When monoclinic AgPdO2 in C2/m is calculated with r2SCAN meta-GGA, the second-order elastic constant C11 is 270 GPa, the second-order elastic constant C12 is 89.9 GPa, the second-order elastic constant C13 is 96.1 GPa, the second-order elastic constant C22 is 215 GPa, the second-order elastic constant C23 is 44.0 GPa and the second-order elastic constant C33 is 97.7 GPa.
We ran r2SCAN meta-GGA on Rh3Pt2Ga3 in Immm and found that its second-order elastic constant C11 is 269 GPa, its second-order elastic constant C12 is 199 GPa, its second-order elastic constant C13 is 184 GPa, its second-order elastic constant C22 is 318 GPa, its second-order elastic constant C23 is 148 GPa and its second-order elastic constant C33 is 287 GPa.
We ran r2SCAN meta-GGA on rhombohedral SrTa2O3(PO4)2 in R-3m and found that its second-order elastic constant C11 is 225 GPa, its second-order elastic constant C12 is 81.3 GPa, its second-order elastic constant C13 is 44.9 GPa, its second-order elastic constant C33 is 117 GPa, its second-order elastic constant C44 is 56.2 GPa and its second-order elastic constant C14 is 23.5 GPa.
We ran r2SCAN meta-GGA on cubic PtBe5 in F-43m and found that its second-order elastic constant C11 is 418 GPa, its second-order elastic constant C12 is 51.8 GPa and its second-order elastic constant C44 is 169 GPa.
We ran r2SCAN+rVV10 on monoclinic BaCaSiS4 in P21/m (remark: elastically unstable) and found that its second-order elastic constant C44 is 21.4 GPa, its second-order elastic constant C55 is 30.5 GPa, its second-order elastic constant C66 is -0.1 GPa, its second-order elastic constant C15 is -18.6 GPa, its second-order elastic constant C25 is 0.8 GPa and its second-order elastic constant C35 is 8.3 GPa.
We ran r2SCAN meta-GGA on triclinic V4W2Al3 in P-1 and found that its second-order elastic constant C45 is 22.1 GPa, its second-order elastic constant C46 is 33.5 GPa and its second-order elastic constant C56 is 6.0 GPa.
We ran r2SCAN meta-GGA on Y4Pt3Cu in Pmm2 and found that its second-order elastic constant C11 is 123 GPa, its second-order elastic constant C12 is 85.2 GPa, its second-order elastic constant C13 is 68.8 GPa, its second-order elastic constant C22 is 136 GPa, its second-order elastic constant C23 is 90.2 GPa and its second-order elastic constant C33 is 148 GPa.
We ran r2SCAN meta-GGA on Pt2Si3 in Pnma and found that its second-order elastic constant C44 is 66.5 GPa, its second-order elastic constant C55 is 112 GPa and its second-order elastic constant C66 is 112 GPa.
We ran r2SCAN meta-GGA on Ba4TiRu3O12 in R-3m and found that its second-order elastic constant C11 is 231 GPa, its second-order elastic constant C12 is 80.9 GPa, its second-order elastic constant C13 is 77.1 GPa, its second-order elastic constant C33 is 268 GPa, its second-order elastic constant C44 is 36.1 GPa and its second-order elastic constant C14 is 4.1 GPa.
We ran r2SCAN meta-GGA on orthorhombic Ba3Zn3Al in Cmcm and found that its second-order elastic constant C44 is 6.6 GPa, its second-order elastic constant C55 is 21.4 GPa and its second-order elastic constant C66 is 10.3 GPa.
We ran r2SCAN meta-GGA on La2RhPd3In2 in P3m1 and found that its second-order elastic constant C11 is 140 GPa, its second-order elastic constant C12 is 83.3 GPa, its second-order elastic constant C13 is 60.1 GPa, its second-order elastic constant C33 is 113 GPa, its second-order elastic constant C44 is 28.6 GPa and its second-order elastic constant C14 is 3.1 GPa.
We ran r2SCAN meta-GGA on monoclinic Ba2Ni2In3 in C2/m and found that its second-order elastic constant C44 is 36.6 GPa, its second-order elastic constant C55 is 19.6 GPa, its second-order elastic constant C66 is 18.0 GPa, its second-order elastic constant C15 is -4.3 GPa, its second-order elastic constant C25 is 1.9 GPa and its second-order elastic constant C35 is 9.0 GPa.
We ran r2SCAN meta-GGA on hexagonal TiNiGa in P63/mmc and found that its second-order elastic constant C11 is 301 GPa, its second-order elastic constant C12 is 125 GPa, its second-order elastic constant C13 is 92.6 GPa, its second-order elastic constant C33 is 205 GPa and its second-order elastic constant C44 is 60.3 GPa.
When tetragonal lutetium pyrosilicate (Lu2Si2O7) in P43212 is calculated with r2SCAN meta-GGA, the second-order elastic constant C11 is 319 GPa, the second-order elastic constant C12 is 104 GPa, the second-order elastic constant C13 is 85.6 GPa, the second-order elastic constant C33 is 347 GPa, the second-order elastic constant C44 is 58.6 GPa and the second-order elastic constant C66 is 76.6 GPa.
We ran r2SCAN+U on monoclinic Sr3Ti2VO9 in C2/m and found that its second-order elastic constant C11 is 341 GPa, its second-order elastic constant C12 is 102 GPa, its second-order elastic constant C13 is 108 GPa, its second-order elastic constant C22 is 337 GPa, its second-order elastic constant C23 is 100 GPa and its second-order elastic constant C33 is 340 GPa.
We ran r2SCAN meta-GGA on Ba2Sc2Sn2O in I4/mmm and found that its second-order elastic constant C11 is 88.9 GPa, its second-order elastic constant C12 is 43.7 GPa, its second-order elastic constant C13 is 18.1 GPa, its second-order elastic constant C33 is 55.7 GPa, its second-order elastic constant C44 is 21.5 GPa and its second-order elastic constant C66 is 71.4 GPa.